Simulation summary

amorphous InGaZnO4 of low density (5.53 g/cm³), In atom (neighbours O at 2.06, 2.08, 2.18 and 2.25 Å; nearest metal In at 3.05 Å; 1.88 Å from the defect) at an O vacancy (charge +1; the missing O was bonded to 2 In and 1 Ga; nearest metals In at 1.9 Å, In at 2.2 Å, Ga at 2.9 Å, Ga at 3.2 Å and Zn at 3.2 Å) | HSE06 on r²SCAN geometries (remark: a learned potential made the glass; this form is never the stable one in HSE06) | s-projected atomic spin population (PAW sphere): 0.062 electrons | p component of the local spin magnetization in the PAW sphere: 0.062 electrons | local d spin magnetization in the PAW sphere: 0.012 electrons